Relaxed structures from a DFT study of these cases:
- an O vacancy with added N near the interface of orthorhombic HfO2(100) on amorphous SiO2
- an O vacancy near the interface of orthorhombic HfO2(100) on amorphous SiO2

They can include metastable forms and reference structures, such as a clean host or a free molecule. Learned potentials proposed many of the starting structures, and made any amorphous part.

A periodic cell (Hf50NO173Si37, charge +1), relaxed in r2SCAN:
261
Lattice="11.2608 0 0 0.0512 11.2991 0 0 0 25.829" pbc="T T T"
O 9.636 7.987 0.004
O 11.161 10.236 0.032
O 6.703 1.082 0.141
O 2.86 6.02 0.175
O 4.924 7.65 0.213
O 9.267 1.911 0.31
O 0.325 6.766 0.333
O 7.228 8.847 0.268
O 4.843 4.137 0.427
O 2.445 10.923 0.386
Hf 2.408 1.846 0.933
Hf 9.073 4.119 0.942
Hf 1.079 4.954 0.934
Hf 3.537 9.292 1.07
Hf 11.248 8.585 1.179
Hf 6.805 10.693 1.247
Hf 4.616 5.879 1.275
Hf 10.43 0.615 1.43
Hf 5.879 2.792 1.35
Hf 8.195 7.386 1.397
O 8.758 10.699 1.75
O 4.224 1.591 1.784
O 10.864 3.688 1.839
O 6.555 6.178 1.865
O 1.843 8.432 1.907
O 7.678 3.322 2.418
O 2.023 3.401 2.429
O 5.325 10.061 2.405
O 0.953 1.092 2.453
O 8.866 5.59 2.567
O 4.156 7.889 2.636
O 9.894 7.905 2.552
O 6.473 1.017 2.721
O 3.243 5.575 2.673
O 11.002 10.19 2.683
O 5.301 3.972 3.044
O 0.732 6.107 2.953
O 7.482 8.621 3.003
O 3.023 10.673 3.038
O 9.773 1.614 3.121
Hf 4.6 0.515 3.593
Hf 0.27 2.84 3.599
Hf 7.038 5.093 3.624
Hf 2.424 7.301 3.603
Hf 9.239 9.661 3.702
Hf 7.926 1.809 4.004
Hf 3.424 4.055 4.003
Hf 10.274 6.28 4
Hf 5.629 8.568 3.951
Hf 1.268 10.838 3.979
O 3.48 1.953 4.466
O 10.304 4.22 4.513
O 5.795 6.499 4.462
O 1.268 8.746 4.546
O 8.063 11.049 4.529
O 0.512 1.288 5.03
O 7.278 3.555 5.048
O 9.536 8.079 5.049
O 5.042 10.323 5.033
O 2.736 5.802 5.113
O 1.67 3.537 5.21
O 8.433 5.809 5.182
O 3.9 8.059 5.233
O 6.152 1.293 5.305
O 10.673 10.338 5.268
O 4.654 4.237 5.718
O 0.171 6.512 5.737
O 6.908 8.788 5.689
O 2.448 11.037 5.736
O 9.132 2.013 5.758
Hf 4.577 6.321 6.224
Hf 2.304 1.796 6.261
Hf 9.066 4.074 6.26
Hf 0.071 8.601 6.259
Hf 6.827 10.855 6.261
Hf 10.329 0.635 6.598
Hf 5.84 2.864 6.643
Hf 1.355 5.107 6.633
Hf 8.091 7.394 6.564
Hf 3.644 9.648 6.608
O 6.41 6.182 7.08
O 4.115 1.721 7.191
O 10.896 3.953 7.15
O 8.65 10.784 7.153
O 1.876 8.565 7.276
O 0.848 1.115 7.605
O 9.869 7.924 7.631
O 7.618 3.41 7.696
O 3.159 5.629 7.666
O 5.399 10.207 7.671
O 8.75 5.653 7.795
O 4.307 7.922 7.779
O 11.021 10.145 7.845
O 1.984 3.374 7.9
O 6.508 1.14 7.952
O 7.519 8.521 8.312
O 9.744 1.722 8.419
O 5.243 3.919 8.413
O 0.771 6.248 8.364
O 3.075 10.774 8.374
Hf 2.584 7.333 8.808
Hf 9.183 9.71 8.837
Hf 4.727 0.646 8.949
Hf 0.173 2.893 8.916
Hf 6.924 5.185 8.873
Hf 10.149 6.377 9.149
Hf 1.231 10.853 9.141
Hf 7.904 1.931 9.322
Hf 3.423 4.006 9.315
Hf 5.701 8.677 9.252
O 5.691 6.562 9.644
O 10.233 4.31 9.779
O 3.51 1.97 9.959
O 1.446 8.589 10.044
O 8.265 11.216 9.953
O 0.59 1.244 10.101
O 2.72 5.794 10.218
O 9.504 8.143 10.205
O 10.706 10.308 10.335
O 5.052 10.43 10.308
O 7.262 3.696 10.388
O 8.34 5.948 10.353
O 3.986 8.158 10.403
O 6.154 1.437 10.586
O 1.571 3.549 10.586
O 6.953 8.944 10.933
O 4.624 4.286 11.029
O 2.3 10.927 11.004
O 9.101 2.211 11.143
O 11.065 6.483 11.052
Hf 4.427 6.375 11.395
Hf 2.159 1.614 11.492
Hf 9.002 4.28 11.473
Hf 11.12 8.629 11.496
Hf 9.946 0.433 11.628
N 1.826 8.259 11.564
Hf 6.72 10.948 11.66
Hf 1.2 5.31 11.789
Hf 8.115 7.507 11.814
Hf 3.469 9.576 12.021
Hf 5.886 3.052 12.083
O 6.331 6.312 12.135
O 10.809 3.997 12.486
O 0.268 1.474 12.598
O 8.444 11.074 12.573
O 2.999 5.795 12.79
O 3.472 0.991 12.908
O 9.719 8.167 12.939
O 10.894 10.268 12.916
O 8.724 5.788 12.961
O 6.088 1.276 13.099
O 4.571 7.731 13.069
O 5.191 10.361 13.069
O 1.877 3.276 13.225
O 7.438 3.784 13.204
Si 0.26 2.875 13.389
Si 6.024 7.193 13.549
O 7.206 8.242 13.52
O 4.516 3.412 13.557
Si 4.788 0.524 13.749
O 0.789 5.942 13.695
O 2.587 9.698 13.816
Si 10.238 9.274 14.041
Si 7.767 5.135 14.128
Si 2.275 6.104 14.275
Si 3.138 3.489 14.355
O 6.412 5.974 14.59
O 0.293 8.641 14.725
O 10.975 2.709 14.851
Si 1.877 8.896 15.01
O 2.832 4.862 15.144
O 2.569 7.431 15.115
O 9.162 9.642 15.172
O 4.737 0.68 15.373
O 2.819 2.324 15.437
O 8.658 4.987 15.459
O 0.35 0.314 15.932
Si 10.988 1.776 16.174
Si 4.069 1.834 16.342
O 9.493 7.352 16.404
O 4.989 3.182 16.498
O 1.882 9.592 16.486
O 9.437 1.57 16.575
Si 9.374 5.768 16.699
Si 9.225 8.936 16.653
O 10.765 5.003 17.024
Si 0.647 10.463 17.073
O 7.435 3.114 17.245
O 0.521 2.613 17.306
O 10.533 9.614 17.355
O 7.824 9.156 17.471
Si 5.982 3.622 17.705
O 3.655 1.391 17.847
Si 8.61 2.19 17.817
Si 11.019 3.803 18.102
O 6.052 5.195 18.121
O 8.592 5.593 18.083
O 1.038 11.216 18.452
O 7.941 0.991 18.657
O 9.652 3.108 18.667
Si 7.083 8.921 18.926
O 5.521 2.782 19.003
Si 7.302 5.82 18.992
O 5.463 9.068 19.172
Si 4.234 1.859 19.311
O 0.648 4.31 19.322
O 7.304 7.385 19.328
O 1.236 6.892 19.662
O 10.025 0.025 19.839
Si 8.439 0.125 19.926
O 7.799 9.966 19.935
Si 0.356 10.93 19.896
O 4.723 0.555 20.106
O 0.487 9.35 20.1
Si 1.144 5.425 20.347
O 3.266 2.663 20.354
O 7.447 5.044 20.394
O 3.05 8.728 20.35
Si 1.521 8.221 20.551
Si 4.656 8.781 20.574
O 2.621 5.107 20.888
O 0.981 0.458 21.095
O 5.068 4.348 21.178
O 8.083 0.932 21.257
O 5.147 7.424 21.317
Si 3.552 3.908 21.393
O 0.173 5.5 21.647
Si 4.691 0.186 21.687
Si 6.566 4.613 21.675
O 5.023 9.907 21.685
O 1.096 7.908 22.088
O 3.268 0.484 22.334
O 7.216 3.267 22.263
Si 7.271 1.671 22.404
Si 1.689 0.677 22.517
O 5.789 1.038 22.508
O 6.474 5.771 22.809
Si 0.448 6.598 22.811
Si 5.438 7.018 22.861
O 3.363 3.682 22.995
O 1.379 2.146 23.127
O 4.062 6.689 23.633
O 1.248 10.893 23.637
O 10.346 6.766 23.659
O 6.153 8.219 23.715
O 8.108 1.407 23.771
O 1.591 6.18 23.862
Si 2.507 2.854 24.096
Si 2.799 6.946 24.643
O 3.312 1.744 24.936
Si 10.135 6.437 25.244
O 2.62 8.474 25.152
Si 5.859 8.682 25.215
Si 1.148 11.075 25.222
Si 7.905 1.925 25.256
O 1.872 3.58 25.466
O 10.629 4.782 25.495
O 7.408 3.425 25.615
O 5.187 10.106 25.611
O 0.587 1.242 25.754
O 8.591 5.893 25.796

A periodic cell (Hf50NO173Si37, charge +2, net moment 1 μB), relaxed in r2SCAN:
261
Lattice="11.2608 0 0 0.0512 11.2991 0 0 0 25.829" pbc="T T T"
O 9.628 7.995 0.004
O 11.152 10.249 0.028
O 6.696 1.096 0.138
O 2.851 6.031 0.171
O 4.915 7.664 0.212
O 9.26 1.922 0.314
O 0.315 6.771 0.331
O 7.22 8.853 0.276
O 4.833 4.14 0.439
O 2.439 10.931 0.387
Hf 2.409 1.853 0.927
Hf 9.068 4.126 0.943
Hf 1.072 4.958 0.918
Hf 3.533 9.298 1.06
Hf 11.245 8.594 1.169
Hf 6.799 10.705 1.239
Hf 4.61 5.892 1.264
Hf 10.427 0.624 1.424
Hf 5.879 2.798 1.353
Hf 8.191 7.394 1.399
O 4.224 1.595 1.787
O 10.861 3.699 1.842
O 8.751 10.705 1.754
O 6.545 6.187 1.873
O 1.842 8.434 1.897
O 7.678 3.332 2.424
O 2.025 3.409 2.432
O 5.332 10.07 2.41
O 0.95 1.103 2.451
O 9.896 7.914 2.549
O 8.859 5.598 2.577
O 4.154 7.904 2.644
O 6.476 1.027 2.722
O 3.253 5.585 2.675
O 11.002 10.201 2.672
O 0.734 6.111 2.955
O 7.484 8.617 3.021
O 3.024 10.681 3.04
O 9.773 1.621 3.126
O 5.303 3.966 3.062
Hf 4.601 0.522 3.588
Hf 0.272 2.849 3.591
Hf 7.03 5.103 3.626
Hf 2.416 7.307 3.591
Hf 9.237 9.672 3.69
Hf 7.926 1.821 4
Hf 3.425 4.062 3.998
Hf 10.274 6.288 3.992
Hf 5.63 8.569 3.952
Hf 1.266 10.846 3.966
O 3.482 1.959 4.475
O 10.306 4.225 4.522
O 5.798 6.505 4.484
O 1.252 8.754 4.515
O 8.062 11.059 4.537
O 0.514 1.295 5.028
O 9.532 8.086 5.045
O 5.045 10.331 5.04
O 7.279 3.567 5.058
O 2.737 5.814 5.114
O 1.671 3.544 5.218
O 8.433 5.817 5.199
O 6.145 1.309 5.304
O 3.918 8.064 5.252
O 10.667 10.35 5.253
O 4.649 4.252 5.733
O 0.163 6.515 5.738
O 6.909 8.799 5.713
O 2.446 11.043 5.74
O 9.125 2.025 5.77
Hf 4.559 6.328 6.243
Hf 0.072 8.607 6.235
Hf 2.302 1.8 6.252
Hf 9.082 4.083 6.258
Hf 6.827 10.867 6.251
Hf 10.333 0.639 6.581
Hf 5.851 2.886 6.63
Hf 1.362 5.118 6.625
Hf 8.095 7.401 6.555
Hf 3.646 9.65 6.6
O 6.403 6.21 7.108
O 4.116 1.742 7.212
O 10.9 3.958 7.176
O 1.898 8.551 7.167
O 8.638 10.796 7.17
O 0.837 1.137 7.598
O 9.861 7.942 7.635
O 7.621 3.438 7.704
O 3.146 5.646 7.678
O 5.415 10.213 7.7
O 8.77 5.67 7.82
O 4.264 7.951 7.848
O 11.001 10.169 7.815
O 6.509 1.163 7.934
O 1.995 3.38 7.918
O 0.767 6.256 8.348
O 9.753 1.739 8.439
O 5.255 3.953 8.425
O 7.509 8.511 8.356
O 3.084 10.79 8.378
Hf 2.485 7.401 8.836
Hf 9.187 9.71 8.831
Hf 4.73 0.664 8.916
Hf 0.192 2.888 8.915
Hf 6.933 5.213 8.867
Hf 1.227 10.812 9.106
Hf 10.177 6.413 9.157
Hf 5.695 8.666 9.249
Hf 7.908 1.93 9.292
Hf 3.43 4.048 9.302
O 5.683 6.604 9.676
O 1.267 8.746 9.761
O 10.34 4.375 9.858
O 8.209 11.2 9.941
O 3.551 1.967 10.001
O 0.625 1.236 10.118
O 2.728 5.819 10.227
O 9.581 8.153 10.233
O 10.659 10.36 10.346
O 7.283 3.705 10.372
O 8.392 5.956 10.365
O 5.021 10.439 10.363
O 3.857 8.183 10.518
O 6.172 1.444 10.565
O 1.618 3.518 10.594
O 4.638 4.315 11.047
O 0.104 6.634 11.041
O 6.941 8.947 10.958
O 2.268 10.87 11.021
O 9.101 2.192 11.136
Hf 4.45 6.387 11.422
Hf 0.051 8.699 11.408
Hf 2.181 1.58 11.476
Hf 9.002 4.261 11.475
Hf 6.82 10.962 11.63
Hf 10.001 0.455 11.665
Hf 1.2 5.205 11.789
Hf 8.16 7.518 11.801
Hf 3.705 9.735 11.936
Hf 5.917 3.043 12.023
O 6.362 6.313 12.134
O 10.816 3.935 12.468
O 0.304 1.444 12.634
N 1.951 8.695 12.626
O 8.506 11.048 12.595
O 2.926 5.884 12.764
O 9.801 8.177 12.822
O 3.497 0.714 12.885
O 8.768 5.774 12.95
O 10.971 10.258 12.947
O 6.131 1.258 13.057
O 4.618 7.719 13.132
O 5.312 10.306 13.14
O 1.909 3.208 13.221
O 7.455 3.776 13.179
Si 0.278 2.853 13.41
O 4.497 3.251 13.488
O 7.287 8.203 13.534
Si 6.083 7.178 13.563
O 2.343 9.416 13.742
Si 4.877 0.495 13.759
O 0.768 5.736 13.761
Si 10.196 9.251 13.988
Si 7.809 5.117 14.119
Si 3.169 3.398 14.348
Si 2.246 6.006 14.292
O 6.452 5.943 14.588
O 0.135 8.523 14.814
O 10.978 2.718 14.863
O 2.949 4.802 15.097
O 9.114 9.633 15.112
O 2.466 7.309 15.215
Si 1.67 8.691 15.167
O 4.793 0.664 15.374
O 2.834 2.246 15.431
O 8.7 4.964 15.446
O 0.356 0.329 15.927
Si 10.987 1.79 16.189
Si 4.094 1.799 16.355
O 9.43 7.359 16.408
O 4.984 3.165 16.481
O 1.811 9.568 16.495
O 9.44 1.565 16.583
Si 9.158 8.95 16.61
Si 9.366 5.771 16.702
O 10.774 5.037 17.04
Si 0.577 10.488 17.084
O 7.429 3.11 17.224
O 0.523 2.635 17.307
O 10.462 9.645 17.321
O 7.76 9.191 17.421
Si 5.978 3.621 17.689
Si 8.604 2.197 17.818
O 3.676 1.356 17.853
Si 11.016 3.823 18.11
O 6.035 5.193 18.096
O 8.572 5.568 18.071
O 0.997 11.229 18.45
O 7.933 1.003 18.66
O 9.647 3.12 18.658
Si 7.048 8.935 18.893
O 5.52 2.784 18.988
Si 7.281 5.825 18.972
O 5.434 9.081 19.168
Si 4.244 1.855 19.32
O 0.646 4.314 19.332
O 7.283 7.395 19.266
O 1.24 6.897 19.664
O 10.006 0.024 19.854
Si 8.419 0.123 19.926
O 7.786 9.963 19.902
Si 0.335 10.932 19.91
O 4.747 0.565 20.123
O 0.481 9.35 20.077
O 3.264 2.663 20.344
O 7.428 5.069 20.383
Si 1.141 5.432 20.355
O 3.04 8.742 20.365
Si 1.512 8.228 20.555
Si 4.647 8.792 20.582
O 2.616 5.107 20.894
O 0.974 0.457 21.096
O 5.063 4.347 21.164
O 8.051 0.913 21.261
O 5.147 7.432 21.314
Si 3.549 3.907 21.388
O 0.163 5.51 21.648
Si 4.694 0.191 21.704
Si 6.558 4.62 21.665
O 5.024 9.912 21.695
O 1.073 7.924 22.089
O 7.215 3.271 22.239
O 3.262 0.488 22.329
Si 7.261 1.678 22.407
Si 1.685 0.681 22.517
O 5.779 1.049 22.536
O 6.461 5.769 22.807
Si 0.432 6.61 22.811
Si 5.433 7.023 22.859
O 3.368 3.68 22.991
O 1.376 2.152 23.124
O 4.054 6.701 23.631
O 1.244 10.899 23.636
O 10.331 6.772 23.659
O 6.154 8.219 23.716
O 8.11 1.428 23.769
O 1.58 6.193 23.859
Si 2.506 2.858 24.09
Si 2.79 6.957 24.637
O 3.31 1.749 24.934
O 2.611 8.485 25.15
Si 10.124 6.444 25.242
Si 5.857 8.69 25.212
Si 1.143 11.084 25.219
Si 7.9 1.939 25.255
O 1.87 3.586 25.46
O 10.619 4.787 25.491
O 7.401 3.437 25.621
O 5.185 10.115 25.608
O 0.585 1.252 25.754
O 8.583 5.9 25.805

A periodic cell (Hf50NO173Si37, charge +2, net moment 1 μB), relaxed in r2SCAN:
261
Lattice="11.2608 0 0 0.0512 11.2991 0 0 0 25.829" pbc="T T T"
O 9.631 7.993 0.003
O 11.157 10.245 0.032
O 6.698 1.089 0.14
O 2.853 6.026 0.18
O 4.919 7.658 0.21
O 9.262 1.915 0.316
O 0.315 6.767 0.338
O 7.223 8.849 0.27
O 4.837 4.138 0.433
O 2.443 10.926 0.385
Hf 2.411 1.849 0.923
Hf 9.071 4.122 0.935
Hf 1.073 4.952 0.913
Hf 3.532 9.288 1.05
Hf 11.245 8.591 1.172
Hf 6.802 10.698 1.238
Hf 5.88 2.795 1.347
Hf 4.615 5.886 1.264
Hf 10.43 0.618 1.425
Hf 8.193 7.391 1.393
O 4.224 1.595 1.788
O 10.862 3.697 1.841
O 8.755 10.7 1.755
O 6.552 6.182 1.866
O 1.838 8.441 1.912
O 7.679 3.329 2.42
O 2.025 3.409 2.429
O 5.33 10.072 2.41
O 0.951 1.099 2.456
O 8.865 5.595 2.571
O 4.156 7.903 2.635
O 9.893 7.912 2.552
O 6.477 1.024 2.72
O 3.258 5.587 2.68
O 11.003 10.194 2.684
O 0.736 6.115 2.963
O 7.481 8.619 3.013
O 3.023 10.683 3.05
O 9.774 1.618 3.126
O 5.304 3.967 3.054
Hf 4.601 0.522 3.586
Hf 0.27 2.846 3.59
Hf 7.038 5.095 3.616
Hf 2.422 7.308 3.593
Hf 9.236 9.668 3.694
Hf 5.627 8.577 3.944
Hf 7.926 1.816 3.997
Hf 3.424 4.06 3.993
Hf 10.274 6.287 3.992
Hf 1.267 10.845 3.974
O 3.48 1.957 4.475
O 10.308 4.226 4.522
O 5.797 6.506 4.466
O 8.061 11.055 4.536
O 1.275 8.753 4.559
O 0.513 1.295 5.036
O 5.041 10.331 5.042
O 7.28 3.561 5.052
O 2.736 5.808 5.116
O 9.538 8.086 5.054
O 1.669 3.544 5.213
O 8.431 5.816 5.189
O 3.901 8.067 5.24
O 6.147 1.302 5.305
O 10.669 10.344 5.267
O 4.654 4.244 5.721
O 0.167 6.518 5.744
O 6.905 8.793 5.7
O 2.444 11.044 5.748
O 9.13 2.021 5.763
Hf 2.312 1.803 6.25
Hf 4.587 6.323 6.206
Hf 9.068 4.081 6.251
Hf 0.071 8.605 6.251
Hf 6.822 10.862 6.253
Hf 10.331 0.643 6.582
Hf 5.844 2.874 6.634
Hf 1.352 5.112 6.619
Hf 8.09 7.399 6.558
Hf 3.647 9.655 6.604
O 6.412 6.185 7.089
O 4.115 1.737 7.207
O 10.892 3.969 7.17
O 8.648 10.793 7.157
O 1.875 8.581 7.299
O 0.849 1.13 7.612
O 9.864 7.933 7.642
O 7.619 3.42 7.7
O 3.162 5.636 7.664
O 5.399 10.213 7.689
O 8.757 5.658 7.809
O 4.316 7.925 7.786
O 11.021 10.155 7.836
O 6.51 1.145 7.944
O 1.981 3.386 7.908
O 7.508 8.527 8.326
O 9.75 1.732 8.425
O 5.245 3.933 8.419
O 0.774 6.279 8.361
O 3.078 10.788 8.378
Hf 2.602 7.317 8.777
Hf 9.173 9.713 8.814
Hf 4.731 0.652 8.942
Hf 0.175 2.901 8.916
Hf 6.926 5.193 8.868
Hf 1.227 10.889 9.104
Hf 10.156 6.376 9.15
Hf 7.902 1.933 9.303
Hf 3.424 4.008 9.312
Hf 5.696 8.684 9.263
O 5.701 6.581 9.66
O 10.288 4.343 9.83
O 8.252 11.209 9.948
O 3.521 1.969 9.974
O 0.581 1.245 10.118
O 1.462 8.622 10.084
O 2.703 5.804 10.217
O 9.475 8.13 10.214
O 10.698 10.301 10.319
O 5.041 10.444 10.348
O 7.262 3.697 10.382
O 8.357 5.936 10.37
O 3.962 8.161 10.438
O 6.162 1.444 10.573
O 1.588 3.518 10.59
O 4.618 4.298 11.029
O 6.936 8.945 10.958
O 2.299 10.916 10.986
O 9.096 2.204 11.129
O 11.185 6.553 11.052
Hf 4.433 6.372 11.393
N 1.807 8.519 11.445
Hf 2.172 1.588 11.495
Hf 8.982 4.264 11.489
Hf 11.014 8.635 11.488
Hf 9.972 0.447 11.615
Hf 6.768 10.967 11.65
Hf 1.164 5.218 11.792
Hf 8.067 7.487 11.833
Hf 3.596 9.681 12.048
Hf 5.893 3.049 12.054
O 6.32 6.279 12.157
O 10.793 3.943 12.492
O 0.283 1.441 12.615
O 8.478 11.084 12.574
O 2.909 5.884 12.731
O 3.518 0.841 12.865
O 9.675 8.173 12.941
O 10.887 10.25 12.9
O 8.725 5.771 12.971
O 6.119 1.282 13.082
O 4.572 7.718 13.077
O 5.297 10.338 13.126
O 1.878 3.241 13.223
O 7.439 3.77 13.194
Si 0.257 2.839 13.412
O 4.488 3.349 13.508
Si 6.008 7.156 13.582
O 7.197 8.195 13.554
O 0.747 5.85 13.715
Si 4.851 0.515 13.766
O 2.589 9.666 13.772
Si 10.226 9.275 14.048
Si 7.77 5.111 14.142
Si 2.233 6.093 14.263
Si 3.141 3.463 14.351
O 6.397 5.925 14.603
O 0.292 8.623 14.684
O 10.972 2.688 14.869
Si 1.873 8.889 14.984
O 2.877 4.864 15.089
O 2.54 7.415 15.098
O 9.163 9.643 15.183
O 4.769 0.698 15.377
O 2.824 2.306 15.433
O 8.664 4.966 15.464
O 0.338 0.299 15.938
Si 10.974 1.757 16.198
Si 4.078 1.838 16.353
O 9.494 7.338 16.382
O 1.888 9.591 16.45
O 4.978 3.199 16.495
O 9.422 1.556 16.586
Si 9.378 5.758 16.703
Si 9.229 8.919 16.662
O 10.768 4.99 17.026
Si 0.655 10.445 17.072
O 7.424 3.113 17.237
O 0.512 2.595 17.322
O 10.552 9.581 17.35
O 7.835 9.142 17.482
Si 5.978 3.633 17.706
O 3.659 1.387 17.848
Si 8.593 2.188 17.824
Si 11.012 3.794 18.113
O 6.055 5.203 18.123
O 8.593 5.598 18.084
O 1.058 11.186 18.451
O 7.92 0.995 18.668
O 9.637 3.108 18.668
Si 7.088 8.916 18.939
O 5.515 2.787 18.998
Si 7.306 5.82 19.001
O 5.467 9.061 19.173
Si 4.235 1.858 19.316
O 0.642 4.3 19.33
O 7.312 7.383 19.348
O 1.224 6.887 19.662
O 10.029 0.029 19.802
Si 8.443 0.126 19.927
O 7.802 9.968 19.942
Si 0.355 10.921 19.894
O 4.728 0.555 20.106
O 0.473 9.344 20.116
O 3.043 8.724 20.336
O 3.263 2.661 20.354
O 7.451 5.033 20.396
Si 1.138 5.421 20.35
Si 1.516 8.216 20.551
Si 4.648 8.775 20.57
O 2.618 5.107 20.887
O 0.978 0.456 21.09
O 5.068 4.346 21.171
O 8.109 0.932 21.264
O 5.135 7.417 21.315
Si 3.552 3.909 21.387
Si 4.693 0.179 21.686
Si 6.565 4.606 21.675
O 0.169 5.494 21.652
O 5.01 9.899 21.683
O 1.11 7.898 22.093
O 3.27 0.489 22.332
O 7.209 3.26 22.267
Si 7.278 1.663 22.403
Si 1.69 0.676 22.509
O 5.801 1.02 22.505
O 6.468 5.766 22.809
Si 0.446 6.594 22.811
Si 5.433 7.013 22.857
O 3.367 3.683 22.992
O 1.38 2.144 23.124
O 4.058 6.689 23.638
O 1.249 10.895 23.634
O 10.344 6.772 23.657
O 6.15 8.215 23.711
O 8.112 1.405 23.774
O 1.581 6.171 23.872
Si 2.51 2.854 24.086
Si 2.792 6.943 24.639
O 3.315 1.749 24.936
Si 10.128 6.442 25.238
O 2.609 8.472 25.155
Si 5.858 8.685 25.207
Si 1.146 11.08 25.216
Si 7.903 1.929 25.254
O 1.871 3.58 25.459
O 10.622 4.783 25.488
O 7.406 3.429 25.617
O 5.185 10.109 25.608
O 0.587 1.247 25.755
O 8.587 5.898 25.799
